First-principles data

amorphous 1:3:2 indium-gallium-zinc oxide, O atom (bonded to 3 Ga; 2.92 Å from the defect) at an O vacancy holding one H (charge +1; as H on metal; the missing O was bonded to 1 In and 2 Ga; nearest metals Ga at 1.8 Å, In at 2.1 Å, Ga at 2.8 Å, Ga at 3.2 Å and Ga at 3.2 Å) | r2SCAN (remark: not checked against measurements; a learned potential made the glass; without the cell's charged background, about 0.2 eV higher per unit of positive charge; with the core hole its sign may differ) | O 1s binding energy shift in the initial-state approximation, relative to the O mean in the pristine film: 0.79 eV | O 1s binding energy shift in the initial-state approximation, relative to the same atom without the defect: 0.04 eV
amorphous 3:1:2 indium-gallium-zinc oxide, O atom (bonded to 2 In and 2 Zn; 3.37 Å from the defect) at interstitial H (charge -1; as a hydroxyl; nearest metals Zn at 2.4 Å, Zn at 2.4 Å, Zn at 2.6 Å, In at 2.6 Å and In at 2.7 Å) | r2SCAN (remark: not checked against measurements; a learned potential made the glass; it may ionize in a larger cell; metals trap two of the electrons, and in HSE06 such forms are almost never as stable as charge +1; without the cell's charged background, about 0.2 eV higher per unit of positive charge; with the core hole its sign may differ) | O 1s binding energy shift in the initial-state approximation, relative to the O mean in the pristine film: -0.16 eV | O 1s binding energy shift in the initial-state approximation, relative to the same atom without the defect: -0.01 eV
amorphous In-Zn oxide (In:Zn = 1:5), O atom (bonded to 1 In and 3 Zn; 3.35 Å from the defect) at interstitial H (charge -1; as a hydroxyl; nearest metals In at 2.3 Å, Zn at 2.4 Å, Zn at 2.5 Å, Zn at 2.5 Å and Zn at 2.6 Å) | r2SCAN (remark: not checked against measurements; a learned potential made the glass; metals trap two of the electrons, and in HSE06 such forms are almost never as stable as charge +1; without the cell's charged background, about 0.2 eV higher per unit of positive charge; with the core hole its sign may differ) | O 1s binding energy shift in the initial-state approximation, relative to the O mean in the pristine film: -0.50 eV | O 1s binding energy shift in the initial-state approximation, relative to the same atom without the defect: 0.06 eV
amorphous InGaZnO₄ cooled from the melt at 270 K/ps, O atom (bonded to 2 In and 2 Zn; 3.59 Å from the defect) at an O vacancy holding two H (charge 0; as two H on metals; the missing O was bonded to 1 In, 1 Ga and 2 Zn; nearest metals Ga at 1.8 Å, Zn at 2.0 Å, In at 2.2 Å, Zn at 2.3 Å and In at 3.6 Å) | r2SCAN (remark: not checked against measurements; a learned potential made the glass; with the core hole its sign may differ) | O 1s binding energy shift in the initial-state approximation, relative to the O mean in the pristine film: 0.15 eV | O 1s binding energy shift in the initial-state approximation, relative to the same atom without the defect: 0.01 eV
amorphous 2:1:2 indium-gallium-zinc oxide, O atom (bonded to 2 In and 2 Zn; 3.43 Å from the defect) at interstitial H (charge +1; as a hydroxyl; nearest metals Zn at 2.4 Å, Zn at 2.5 Å, In at 2.8 Å, Ga at 3.0 Å and In at 3.1 Å) | r2SCAN (remark: not checked against measurements; a learned potential made the glass; without the cell's charged background, about 0.2 eV higher per unit of positive charge; with the core hole its sign may differ) | O 1s binding energy shift in the initial-state approximation, relative to the O mean in the pristine film: 0.13 eV | O 1s binding energy shift in the initial-state approximation, relative to the same atom without the defect: 0.20 eV
amorphous In-Ga-Zn oxide (In:Ga:Zn = 4:2:3), O atom (bonded to 2 In and 1 Ga; 2.85 Å from the defect) at an O vacancy holding one H (charge +1; as H on metal; the missing O was bonded to 2 In and 1 Ga; nearest metals Ga at 1.6 Å, In at 2.1 Å, In at 2.9 Å, In at 3.1 Å and Ga at 3.2 Å) | r2SCAN (remark: not checked against measurements; a learned potential made the glass; without the cell's charged background, about 0.2 eV higher per unit of positive charge; with the core hole its sign may differ) | O 1s binding energy shift in the initial-state approximation, relative to the O mean in the pristine film: -0.48 eV | O 1s binding energy shift in the initial-state approximation, relative to the same atom without the defect: 0.03 eV
amorphous In-Zn-O with In:Zn = 2:1, O atom (bonded to 3 In and 1 Zn; 3.98 Å from the defect) at interstitial H (charge -1; as a hydroxyl; nearest metals Zn at 2.2 Å, In at 2.6 Å, Zn at 2.9 Å, In at 3.1 Å and In at 3.1 Å) | r2SCAN (remark: not checked against measurements; a learned potential made the glass; the structure isn't a minimum in HSE06; it may ionize in a larger cell; metals trap two of the electrons, and in HSE06 such forms are almost never as stable as charge +1; includes a lasting rearrangement of the glass; without the cell's charged background, about 0.2 eV higher per unit of positive charge; with the core hole its sign may differ) | O 1s binding energy shift in the initial-state approximation, relative to the O mean in the pristine film: 0.20 eV | O 1s binding energy shift in the initial-state approximation, relative to the same atom without the defect: 0.00 eV
amorphous In-Ga-O with In:Ga = 1:1, O atom (bonded to 3 In and 1 Ga; 3.98 Å from the defect) at interstitial H (charge -1; as H on metal; nearest metals In at 1.7 Å, In at 2.0 Å, Ga at 3.2 Å, Ga at 3.5 Å and In at 3.5 Å) | r2SCAN (remark: not checked against measurements; a learned potential made the glass; usually not the lowest form at this charge; includes a lasting rearrangement of the glass; without the cell's charged background, about 0.2 eV higher per unit of positive charge; with the core hole its sign may differ) | O 1s binding energy shift in the initial-state approximation, relative to the O mean in the pristine film: -0.12 eV | O 1s binding energy shift in the initial-state approximation, relative to the same atom without the defect: -0.14 eV
In₂O₃ in the amorphous state, O atom (bonded to 4 In; 3.79 Å from the defect) at an O vacancy (charge +2; the missing O was bonded to 3 In; nearest metals In at 2.5 Å, In at 2.7 Å, In at 2.8 Å, In at 2.9 Å and In at 3.6 Å) | r2SCAN (remark: not checked against measurements; a learned potential made the glass; without the cell's charged background, about 0.2 eV higher per unit of positive charge; with the core hole its sign may differ) | O 1s binding energy shift in the initial-state approximation, relative to the O mean in the pristine film: -0.09 eV | O 1s binding energy shift in the initial-state approximation, relative to the same atom without the defect: 0.09 eV
amorphous In-Ga-Zn oxide (In:Ga:Zn = 2:3:1), O atom (bonded to 2 In and 1 Ga; 2.83 Å from the defect) at an O vacancy holding one H (charge -1; as H on metal; the missing O was bonded to 1 In, 2 Ga and 1 Zn; nearest metals Zn at 1.5 Å, Ga at 1.8 Å, Ga at 2.1 Å, Zn at 2.6 Å and In at 3.6 Å) | r2SCAN (remark: not checked against measurements; a learned potential made the glass; metals trap two of the electrons, and in HSE06 such forms are almost never as stable as charge +1; without the cell's charged background, about 0.2 eV higher per unit of positive charge; with the core hole its sign may differ) | O 1s binding energy shift in the initial-state approximation, relative to the O mean in the pristine film: -0.25 eV | O 1s binding energy shift in the initial-state approximation, relative to the same atom without the defect: 0.02 eV
amorphous 10:1:1 indium-gallium-zinc oxide, O atom (bonded to 4 In; 2.26 Å from the defect) at an O vacancy holding two H (charge +2; as one H on metal and a hydroxyl; the missing O was bonded to 4 In; nearest metals In at 2.1 Å, In at 2.2 Å, In at 2.3 Å, In at 2.3 Å and In at 3.4 Å) | r2SCAN (remark: not checked against measurements; a learned potential made the glass; without the cell's charged background, about 0.2 eV higher per unit of positive charge; with the core hole its sign may differ) | O 1s binding energy shift in the initial-state approximation, relative to the O mean in the pristine film: 0.52 eV | O 1s binding energy shift in the initial-state approximation, relative to the same atom without the defect: 0.24 eV
amorphous 5:1:3 indium-gallium-zinc oxide, O atom (bonded to 2 In and 2 Zn; 3.04 Å from the defect) at an O vacancy (charge +2; the missing O was bonded to 3 In; nearest metals In at 2.3 Å, In at 2.6 Å, In at 2.6 Å, Zn at 2.9 Å and In at 2.9 Å) | r2SCAN (remark: not checked against measurements; a learned potential made the glass; without the cell's charged background, about 0.2 eV higher per unit of positive charge; with the core hole its sign may differ) | O 1s binding energy shift in the initial-state approximation, relative to the O mean in the pristine film: 0.00 eV | O 1s binding energy shift in the initial-state approximation, relative to the same atom without the defect: -0.03 eV
amorphous Ga-Zn-O with Ga:Zn = 5:1, O atom (bonded to 2 Ga and 1 Zn; 3.12 Å from the defect) at interstitial H (charge -1; as H on metal; nearest metals Zn at 1.7 Å, Ga at 1.7 Å, Zn at 3.1 Å, Ga at 3.2 Å and Zn at 3.2 Å) | r2SCAN (remark: not checked against measurements; a learned potential made the glass; usually not the lowest form at this charge; includes a lasting rearrangement of the glass; without the cell's charged background, about 0.2 eV higher per unit of positive charge; with the core hole its sign may differ) | O 1s binding energy shift in the initial-state approximation, relative to the O mean in the pristine film: 0.07 eV | O 1s binding energy shift in the initial-state approximation, relative to the same atom without the defect: 0.05 eV
amorphous 2:1:1 indium-gallium-zinc oxide, O atom (neighbours In at 2.15 Å (which has 5 O), In at 2.17 Å (6 O), In at 2.18 Å (6 O), In at 2.45 Å (6 O)), quenched, defect-free, sample ID 4 | r2SCAN (remark: not checked against measurements; a learned potential made the glass) | O 1s binding energy shift in the initial-state approximation, relative to the O mean in the pristine film: -0.45 eV
amorphous In-Zn-O with In:Zn = 1:2, O atom (bonded to 1 In and 3 Zn; 2.96 Å from the defect) at an O vacancy holding two H (charge +2; as one H on metal and a hydroxyl; the missing O was bonded to 2 In and 2 Zn; nearest metals Zn at 2.0 Å, In at 2.1 Å, In at 2.6 Å, Zn at 3.0 Å and Zn at 3.0 Å) | r2SCAN (remark: not checked against measurements; a learned potential made the glass; without the cell's charged background, about 0.2 eV higher per unit of positive charge; with the core hole its sign may differ) | O 1s binding energy shift in the initial-state approximation, relative to the O mean in the pristine film: 0.48 eV | O 1s binding energy shift in the initial-state approximation, relative to the same atom without the defect: 0.16 eV
amorphous In-Ga-Zn oxide (In:Ga:Zn = 2:1:3), O atom (bonded to 3 In; to 3 In and 1 Zn without the defect; 2.50 Å from the defect) at interstitial H (charge +1; as a hydroxyl; nearest metals Zn at 2.4 Å, Zn at 2.4 Å, In at 2.7 Å, In at 2.8 Å and In at 2.8 Å) | r2SCAN (remark: not checked against measurements; a learned potential made the glass; without the cell's charged background, about 0.2 eV higher per unit of positive charge; with the core hole its sign may differ) | O 1s binding energy shift in the initial-state approximation, relative to the O mean in the pristine film: -0.20 eV | O 1s binding energy shift in the initial-state approximation, relative to the same atom without the defect: -0.07 eV
amorphous 1:1:4 indium-gallium-zinc oxide, O atom (bonded to 1 Ga and 3 Zn; 3.05 Å from the defect) at an O vacancy (charge 0; the missing O was bonded to 4 Zn; nearest metals Zn at 1.7 Å, Zn at 1.9 Å, Zn at 1.9 Å, Zn at 3.0 Å and In at 3.4 Å) | r2SCAN (remark: not checked against measurements; a learned potential made the glass; with the core hole its sign may differ) | O 1s binding energy shift in the initial-state approximation, relative to the O mean in the pristine film: -0.09 eV | O 1s binding energy shift in the initial-state approximation, relative to the same atom without the defect: -0.01 eV
amorphous In-Ga-O with In:Ga = 3:1, O atom (bonded to 1 In and 2 Ga; 2.64 Å from the defect) at interstitial H (charge +1; as a hydroxyl; nearest metals In at 2.4 Å, Ga at 2.6 Å, In at 2.7 Å, In at 2.9 Å and Ga at 3.2 Å) | r2SCAN (remark: not checked against measurements; a learned potential made the glass; without the cell's charged background, about 0.2 eV higher per unit of positive charge; with the core hole its sign may differ) | O 1s binding energy shift in the initial-state approximation, relative to the O mean in the pristine film: 0.25 eV | O 1s binding energy shift in the initial-state approximation, relative to the same atom without the defect: 0.23 eV
amorphous Ga-Zn-O with Ga:Zn = 1:1, O atom (bonded to 2 Ga and 1 Zn; 3.82 Å from the defect) at interstitial H (charge -1; as a hydroxyl; nearest metals Zn at 2.3 Å, Ga at 2.3 Å, Ga at 2.5 Å, Ga at 3.2 Å and Zn at 3.3 Å) | r2SCAN (remark: not checked against measurements; a learned potential made the glass; it may ionize in a larger cell; metals trap two of the electrons, and in HSE06 such forms are almost never as stable as charge +1; includes a lasting rearrangement of the glass; without the cell's charged background, about 0.2 eV higher per unit of positive charge; with the core hole its sign may differ) | O 1s binding energy shift in the initial-state approximation, relative to the O mean in the pristine film: -0.29 eV | O 1s binding energy shift in the initial-state approximation, relative to the same atom without the defect: -0.37 eV
amorphous Ga-Zn-O with Ga:Zn = 1:5, O atom (bonded to 2 Ga and 1 Zn; 2.97 Å from the defect) at an O vacancy holding one H (charge +1; as H on metal; the missing O was bonded to 1 Ga and 2 Zn; nearest metals Ga at 1.9 Å, Zn at 2.0 Å, Zn at 2.6 Å, Zn at 2.8 Å and Zn at 2.9 Å) | r2SCAN (remark: not checked against measurements; a learned potential made the glass; includes a lasting rearrangement of the glass; without the cell's charged background, about 0.2 eV higher per unit of positive charge; with the core hole its sign may differ) | O 1s binding energy shift in the initial-state approximation, relative to the O mean in the pristine film: 0.41 eV | O 1s binding energy shift in the initial-state approximation, relative to the same atom without the defect: 0.21 eV
amorphous Ga-Zn-O with Ga:Zn = 1:2, O atom (bonded to 1 Ga and 2 Zn; 3.23 Å from the defect) at an O vacancy (charge 0; the missing O was bonded to 4 Zn; nearest metals Zn at 1.5 Å, Zn at 1.5 Å, Zn at 1.8 Å, Ga at 2.9 Å and Zn at 3.0 Å) | r2SCAN (remark: not checked against measurements; a learned potential made the glass; with the core hole its sign may differ) | O 1s binding energy shift in the initial-state approximation, relative to the O mean in the pristine film: -0.26 eV | O 1s binding energy shift in the initial-state approximation, relative to the same atom without the defect: -0.36 eV
amorphous 1:2:1 indium-gallium-zinc oxide, O atom (bonded to 1 In, 2 Ga and 1 Zn; 3.38 Å from the defect) at an O vacancy holding one H (charge -1; as H on metal; the missing O was bonded to 1 In and 2 Ga; nearest metals Ga at 1.9 Å, In at 2.5 Å, Ga at 2.7 Å, In at 3.0 Å and In at 3.6 Å) | r2SCAN (remark: not checked against measurements; a learned potential made the glass; metals trap two of the electrons, and in HSE06 such forms are almost never as stable as charge +1; includes a lasting rearrangement of the glass; without the cell's charged background, about 0.2 eV higher per unit of positive charge; with the core hole its sign may differ) | O 1s binding energy shift in the initial-state approximation, relative to the O mean in the pristine film: -0.31 eV | O 1s binding energy shift in the initial-state approximation, relative to the same atom without the defect: -0.26 eV
amorphous Ga-Zn-O with Ga:Zn = 2:1, O atom (bonded to 3 Ga; 3.12 Å from the defect) at an O vacancy holding one H (charge +1; as H on metal; the missing O was bonded to 3 Ga; nearest metals Ga at 1.8 Å, Ga at 2.0 Å, Ga at 2.3 Å, Ga at 3.3 Å and Zn at 3.4 Å) | r2SCAN (remark: not checked against measurements; a learned potential made the glass; without the cell's charged background, about 0.2 eV higher per unit of positive charge; with the core hole its sign may differ) | O 1s binding energy shift in the initial-state approximation, relative to the O mean in the pristine film: 0.57 eV | O 1s binding energy shift in the initial-state approximation, relative to the same atom without the defect: 0.01 eV
amorphous 4:1:1 indium-gallium-zinc oxide, O atom (bonded to 3 In and 1 Ga; 2.89 Å from the defect) at interstitial H (charge -1; as a hydroxyl; nearest metals In at 2.4 Å, Zn at 2.5 Å, In at 2.5 Å, In at 2.8 Å and In at 2.9 Å) | r2SCAN (remark: not checked against measurements; a learned potential made the glass; metals trap two of the electrons, and in HSE06 such forms are almost never as stable as charge +1; includes a lasting rearrangement of the glass; without the cell's charged background, about 0.2 eV higher per unit of positive charge; with the core hole its sign may differ) | O 1s binding energy shift in the initial-state approximation, relative to the O mean in the pristine film: -0.05 eV | O 1s binding energy shift in the initial-state approximation, relative to the same atom without the defect: 0.09 eV
amorphous In-Zn-O with In:Zn = 5:1, O atom (bonded to 3 In; 2.01 Å from the defect) at interstitial H (charge +1; as a hydroxyl; nearest metals In at 2.4 Å, In at 2.5 Å, In at 2.6 Å, In at 2.8 Å and In at 3.3 Å) | r2SCAN (remark: not checked against measurements; a learned potential made the glass; without the cell's charged background, about 0.2 eV higher per unit of positive charge; with the core hole its sign may differ) | O 1s binding energy shift in the initial-state approximation, relative to the O mean in the pristine film: 0.08 eV | O 1s binding energy shift in the initial-state approximation, relative to the same atom without the defect: 0.00 eV
amorphous In-Ga-Zn oxide (In:Ga:Zn = 1:1:2), O atom (bonded to 1 In and 2 Ga; 3.28 Å from the defect) at an O vacancy (charge +2; the missing O was bonded to 1 In, 1 Ga and 2 Zn; nearest metals Zn at 2.4 Å, In at 2.5 Å, Zn at 2.7 Å, Zn at 2.9 Å and Ga at 3.0 Å) | r2SCAN (remark: not checked against measurements; a learned potential made the glass; includes a lasting rearrangement of the glass; without the cell's charged background, about 0.2 eV higher per unit of positive charge; with the core hole its sign may differ) | O 1s binding energy shift in the initial-state approximation, relative to the O mean in the pristine film: 1.00 eV | O 1s binding energy shift in the initial-state approximation, relative to the same atom without the defect: 0.21 eV
amorphous Ga2O3, O atom (bonded to 3 Ga; 3.67 Å from the defect) at an O vacancy holding one H (charge +1; as H on metal; the missing O was bonded to 3 Ga; nearest metals Ga at 1.7 Å, Ga at 2.0 Å, Ga at 2.0 Å, Ga at 2.9 Å and Ga at 3.1 Å) | r2SCAN (remark: not checked against measurements; a learned potential made the glass; without the cell's charged background, about 0.2 eV higher per unit of positive charge; with the core hole its sign may differ) | O 1s binding energy shift in the initial-state approximation, relative to the O mean in the pristine film: 0.19 eV | O 1s binding energy shift in the initial-state approximation, relative to the same atom without the defect: 0.24 eV
amorphous 5:1:6 indium-gallium-zinc oxide, O atom (bonded to 1 In and 3 Zn; 3.19 Å from the defect) at interstitial H (charge +1; as a hydroxyl; nearest metals Zn at 2.6 Å, Zn at 2.6 Å, In at 2.6 Å, Zn at 2.8 Å and Zn at 2.8 Å) | r2SCAN (remark: not checked against measurements; a learned potential made the glass; includes a lasting rearrangement of the glass; without the cell's charged background, about 0.2 eV higher per unit of positive charge; with the core hole its sign may differ) | O 1s binding energy shift in the initial-state approximation, relative to the O mean in the pristine film: -0.32 eV | O 1s binding energy shift in the initial-state approximation, relative to the same atom without the defect: -0.04 eV